r2SCAN+rVV10 predicts that selenium-site iodine (I_Se) (6-fold site) in rhombohedral Bi₃Se₄ (space group R3̄m) (on 1 of 16 sublattice sites) has a mean density of states in a window of roughly ±0.4 eV centred on EF of 0.411 states/eV per atom.
r²SCAN gives zinc-site magnesium (Mg_Zn) (next to 4 Sc, 3 Zn and 4 Zr) in rhombohedral Sc₂Zr₃Zn₂ (space group R3m) (on 1 of 8 sublattice sites) a substitutional energy of 0.76 eV.
HSE06+D3 predicts that a neutral vacancy on the sulfur sublattice (V_S) (site 4 of 4) in trigonal Sn₅S₄Se₆ (space group P3m1) (45-atom supercell) has a mean outward relaxation of the nearest neighbours around the defect of 0.093 Å and a maximum atomic displacement in the host lattice of 0.610 Å.
rev-vdW-DF2 gives tetragonal ScZrN₂ (space group P4/mmm) (remark: doubtful) a mean density of states in a window of roughly ±0.4 eV centred on EF of 0.233 states/eV per atom.